DFT results

We ran transition-state theory on r2SCAN+rVV10 on the reaction Si-H + CH3OH → Si-OCH3 + H2 of one molecule with one Si-H bond in H12Si108 model of a-Si:H with 10% H (at one 1.5 Å bond picked as typical, with the attacked Si bonded to H at 1.50, Si at 2.33, Si at 2.35 and Si at 2.48 Å, and the leaving H to 1 Si) (remark: not checked against measurements; a learned potential made the glass; other bonds change too; some cells of the glass have a lower form; the highest of 2 saddles; no tunnelling or back reaction) and found that its log10 of the rate per bond in s⁻¹ (in equilibrium with the gas at 1 bar, 400 °C) is -12.8 and its log10 of the rate per bond in s⁻¹ (in equilibrium with the gas at 1 bar, 900 °C) is -5.6.
We ran transition-state theory on r2SCAN+rVV10 on the reaction Sn-O + NH3 → Sn-NH2 + H-O of one molecule with one Sn-O bond in a-ZnSnO3 (at one 2.06 Å bond picked as typical, with the attacked Sn bonded to 6 O, and the leaving O to 2 Zn and 2 Sn at angles of 91°, 98° and 104° to the bond) (remark: not checked against measurements; a learned potential made the glass; other bonds change too; may be several orders of magnitude too high; the search is unsure in glasses with a metal; rough, as the saddle's unstable mode wasn't resolved; the attacked bond doesn't fully break; includes a lasting rearrangement of the glass; no tunnelling or back reaction) and found that its log10 of the rate per bond in s⁻¹ (in equilibrium with the gas at 1 bar, 25 °C) is -31.1.
We ran transition-state theory on r2SCAN+rVV10 on the reaction La-O + NH3 → La-NH2 + H-O of one molecule with one La-O bond in amorphous La2O3 (at one 2.34 Å bond picked as typical, with the attacked La bonded to 7 O, and the leaving O to 4 La at angles of 96°, 102° and 102° to the bond) (remark: not checked against measurements; a learned potential made the glass; other bonds change too; may be several orders of magnitude too high; the search is unsure in glasses with a metal; the attacked bond doesn't fully break; a higher saddle may lie on the way; no tunnelling or back reaction) and found that its log10 of the rate per bond in s⁻¹ (in equilibrium with the gas at 1 bar, 25 °C) is -15.6.
When the reaction Si-O + NH3 → Si-NH2 + H-O of one molecule with one Si-O bond in amorphous Hf2Si2O5N2 (at one 1.59 Å bond picked as typical, with the attacked Si bonded to 4 O, and the leaving O to 1 Si and 1 Hf at an angle of 129° to the bond) is calculated with transition-state theory on r2SCAN+rVV10 (remark: not checked against measurements; a learned potential made the glass; other bonds change too; may be several orders of magnitude too high; the search is unsure in glasses with a metal; the highest of 2 saddles; a higher saddle may lie on the way; no tunnelling or back reaction), the log10 of the rate per bond in s⁻¹ (in equilibrium with the gas at 1 bar, 25 °C) is -47.5.